DFT results

Task: estimate the hybrid DFT (HSE06) result for a Ta interstitial in rhombohedral MoS2 (remark: this charge state isn't settled).
Answer: distance from the Ta atom to its nearest neighbour, S (charge -1) 2.34 Å

Q: What does hybrid DFT (HSE06) give for Ta replacing Hf in CdI2-type HfS2?
A: The distance from the Ta atom to its nearest neighbour, S (charge +1) is 2.45 Å, the displacement of the Ta atom from the lattice site (charge +1) is 0.01 Å, the distance from the Ta atom to its nearest neighbour, S (charge 0) is 2.46 Å, the displacement of the Ta atom from the lattice site (charge 0) is 0.00 Å, the distance from the Ta atom to its nearest neighbour, S (charge -1) is 2.50 Å and the displacement of the Ta atom from the lattice site (charge -1) is 0.00 Å.

Q: What does hybrid DFT (HSE06) give for Ta replacing Cd in zinc-blende CdS [F-43m]?
A: The distance from the Ta atom to its nearest neighbour, S (charge +3) is 2.27 Å, the displacement of the Ta atom from the lattice site (charge +3) is 0.03 Å, the distance from the Ta atom to its nearest neighbour, S (charge +2) is 2.36 Å and the displacement of the Ta atom from the lattice site (charge +2) is 0.03 Å.